DFT results

At the DFT-r2SCAN level, Al11 Mg17 Tl1 [No. 8] shows a theoretical density of 2.61 g/cm³, a decomposition energy (negative if stable) of 15 meV atom⁻¹, a crystal binding energy relative to isolated atoms of 2.44 eV/atom and a density of states at the Fermi energy of 0.32 per eV per atom.
At the r²SCAN+rVV10 level, cubic SrTiO3 [Pm-3m] shows a theoretical density of 5.14 g/cm³, a decomposition energy (negative if stable) of -53 meV atom⁻¹ and a crystal binding energy relative to isolated atoms of 6.61 eV/atom. Measurements on it find a density of 5.13 g/cm³ (synthetic).
At the DFT-r2SCAN level, ScInSe2 [R-3m] shows a theoretical density of 5.17 g/cm³, a decomposition energy (negative if stable) of 40 meV atom⁻¹ and a crystal binding energy relative to isolated atoms of 4.23 eV/atom.
According to DFT-r2SCAN, Er1 Ni1 Si1 [No. 62] has a theoretical density of 8.57 g/cm³, a decomposition energy (negative if stable) of -29 meV atom⁻¹ and a density of states at the Fermi energy of 0.53 per eV per atom.
At the DFT-r2SCAN level, Ba3 Ca4 Mg3 O24 Si6 Sr2 [No. 143] shows a theoretical density of 4.29 g/cm³, a decomposition energy (negative if stable) of 5 meV atom⁻¹ and a crystal binding energy relative to isolated atoms of 6.10 eV/atom.
According to DFT-r2SCAN, B2 Gd1 Ir3 [No. 191] has a theoretical density of 15.55 g/cm³, a decomposition energy (negative if stable) of 15 meV atom⁻¹, a crystal binding energy relative to isolated atoms of 7.00 eV/atom and a density of states at the Fermi energy of 0.36 per eV per atom.
At the r²SCANh level, Bi7 Lu8 O32 V1 [No. 5] shows a theoretical density of 9.58 g/cm³ and a decomposition energy (negative if stable) of 18 meV atom⁻¹.
According to DFT-r2SCAN, Au15 Ca2 Sn2 [No. 166] has a theoretical density of 14.14 g/cm³, a decomposition energy (negative if stable) of 35 meV atom⁻¹, a crystal binding energy relative to isolated atoms of 3.54 eV/atom and a density of states at the Fermi energy of 0.33 per eV per atom.
At the DFT-r2SCAN level, Ge3 N5 Sc9 [No. 189] shows a theoretical density of 4.50 g/cm³, a crystal binding energy relative to isolated atoms of 5.75 eV/atom and a density of states at the Fermi energy of 0.296 per eV per atom.
According to r²SCAN+rVV10, Cl1 O3 Sm1 Ti1 [No. 12] has a theoretical density of 5.08 g/cm³ and a decomposition energy (negative if stable) of 5 meV atom⁻¹.
According to HSE06+D3, Se36 V1 W17 [No. 187] has a theoretical density of 9.85 g/cm³ and a decomposition energy (negative if stable) of 18 meV atom⁻¹.
At the r²SCAN+rVV10 level, Ge2 In6 O9 Pt1 [No. 225] shows a theoretical density of 7.64 g/cm³, a decomposition energy (negative if stable) of -25 meV atom⁻¹ and a crystal binding energy relative to isolated atoms of 4.77 eV/atom.
At the DFT-r2SCAN level, Al1 F7 K2 Zn1 [No. 74] shows a theoretical density of 3.39 g/cm³, a decomposition energy (negative if stable) of 4 meV atom⁻¹ and a crystal binding energy relative to isolated atoms of 4.44 eV/atom.
At the r²SCAN+rVV10 level, Ga1 In2 P3 [No. 119] shows a theoretical density of 4.60 g/cm³, a decomposition energy (negative if stable) of 25 meV atom⁻¹ and a crystal binding energy relative to isolated atoms of 3.54 eV/atom.
According to DFT-r2SCAN, AgMg2AlSe4 [I-42m] has a theoretical density of 4.08 g/cm³, a decomposition energy (negative if stable) of -1 meV atom⁻¹ and a crystal binding energy relative to isolated atoms of 3.61 eV/atom.
At the DFT-r2SCAN level, TiTa4S10 [P-1] shows a theoretical density of 5.90 g/cm³, a decomposition energy (negative if stable) of 12 meV atom⁻¹, a crystal binding energy relative to isolated atoms of 5.65 eV/atom and a density of states at the Fermi energy of 0.45 per eV per atom.
At the DFT-r2SCAN level, Mn1 Pt2 Si1 [No. 63] shows a theoretical density of 13.17 g/cm³, a decomposition energy (negative if stable) of 2 meV atom⁻¹, a crystal binding energy relative to isolated atoms of 5.54 eV/atom and a density of states at the Fermi energy of 0.23 per eV per atom.
According to DFT-r2SCAN, Zr3In [Pm-3m] has a theoretical density of 7.24 g/cm³, a decomposition energy (negative if stable) of -42 meV atom⁻¹, a crystal binding energy relative to isolated atoms of 5.16 eV/atom and a density of states at the Fermi energy of 0.70 per eV per atom.
At the DFT-r2SCAN level, Li1 Mo4 W11 [No. 6] (spin-restricted) shows a theoretical density of 16.01 g/cm³, a crystal binding energy relative to isolated atoms of 6.86 eV/atom and a density of states at the Fermi energy of 0.826 per eV per atom.
According to DFT-r2SCAN, ThAg8Al4 [I4/mmm] has a theoretical density of 8.32 g/cm³, a decomposition energy (negative if stable) of 127 meV atom⁻¹, a crystal binding energy relative to isolated atoms of 3.38 eV/atom and a density of states at the Fermi energy of 0.41 per eV per atom.
According to DFT-r2SCAN, 6H-perovskite Ba3ZnSb2O9 has a theoretical density of 6.65 g/cm³, a decomposition energy (negative if stable) of -32 meV atom⁻¹ and a crystal binding energy relative to isolated atoms of 4.87 eV/atom.
At the DFT-PBEsol level, In1 Sc1 Zr2 [No. 139] shows a theoretical density of 6.57 g/cm³, a decomposition energy (negative if stable) of 24 meV atom⁻¹ and a density of states at the Fermi energy of 1.21 per eV per atom.
At the r²SCAN+U level, Co8(PO4)4BrF3 [P1] shows a theoretical density of 4.44 g/cm³ and a decomposition energy (negative if stable) of 28 meV atom⁻¹.
According to DFT-r2SCAN, CaCu5-type GdCu5 has a theoretical density of 8.95 g/cm³, a decomposition energy (negative if stable) of -20 meV atom⁻¹, a crystal binding energy relative to isolated atoms of 4.08 eV/atom and a density of states at the Fermi energy of 0.57 per eV per atom.
At the r²SCAN+rVV10 level, rhombohedral Sb2Te3 [R-3m] shows a theoretical density of 6.33 g/cm³, a decomposition energy (negative if stable) of -36 meV atom⁻¹ and a crystal binding energy relative to isolated atoms of 2.75 eV/atom. Measurements on it find a density of 6.29 g/cm³ (solid at its melting point) and a cohesive energy of 2.53 eV per atom (heats of formation).
At the DFT-r2SCAN level, GdMnGe [P4/nmm] shows a theoretical density of 7.69 g/cm³, a decomposition energy (negative if stable) of -73 meV atom⁻¹, a crystal binding energy relative to isolated atoms of 4.41 eV/atom and a density of states at the Fermi energy of 0.35 per eV per atom.
According to r²SCAN+U, ilmenite nickel titanate has a theoretical density of 5.07 g/cm³ and a decomposition energy (negative if stable) of -7 meV atom⁻¹. As measured, it has a density of 5 g/cm³ (hexagonal, 298 K).
At the DFT-r2SCAN level, Sn2 U1 [No. 65] shows a theoretical density of 9.93 g/cm³, a decomposition energy (negative if stable) of -30 meV atom⁻¹, a crystal binding energy relative to isolated atoms of 4.31 eV/atom and a density of states at the Fermi energy of 0.48 per eV per atom.
According to r²SCAN+U, La6 Mo1 O12 [No. 148] has a theoretical density of 6.12 g/cm³ and a decomposition energy (negative if stable) of 5 meV atom⁻¹.
According to DFT-r2SCAN, Cd3 O6 U1 [No. 14] has a theoretical density of 8.22 g/cm³, a decomposition energy (negative if stable) of 12 meV atom⁻¹ and a crystal binding energy relative to isolated atoms of 4.66 eV/atom.
At the r²SCAN+U level, Cu1 Fe1 O3 [No. 12] shows a theoretical density of 4.48 g/cm³, a decomposition energy (negative if stable) of 156 meV atom⁻¹ and a density of states at the Fermi energy of 0.11 per eV per atom.
According to DFT-r2SCAN, K1 La1 O4 Ti1 [No. 129] has a theoretical density of 4.85 g/cm³, a decomposition energy (negative if stable) of -23 meV atom⁻¹ and a crystal binding energy relative to isolated atoms of 6.23 eV/atom.